We ran PET-MAD-S 1.6 (machine-learned potential) on GaAlAs<sub>2</sub> (110) (Pmn2<sub>1</sub>) (d<sub>slab</sub> = 7.2 Å) and found that its surface energy per unit area is 1.3 J m-2.

We ran DFT (PBE) on the (110) surface of antifluorite Li2Se (Fm-3m) (12.8 Å film) and found that its surface energy per unit area is 0.4 J m-2.

We ran MACE-MPA-0 (machine-learned potential) on the (11-20) surface of Y3C2I (P-3m1) (3.7 Å film) and found that its surface energy per unit area is 0.9 J m-2.

We ran PET-OMat-S (machine-learned potential) on α-nickel monosulfide (10-10) (d<sub>slab</sub> = 5.9 Å) and found that its surface energy per unit area is 0.4 J m-2.